Calculated properties

Formula  System  Theory  Remark  Shortest Ti_ads–Mo_surf bond distance [Å]
Mo(110) with adsorbed TiCl4 and no other surface species or termination layer  coverage 0.89 per nm², intact  vdW-DF2  partly dissociated, with a bond stretched by over 18%; at best metastable, as a reacted form is lower in r2SCAN+rVV10  2.65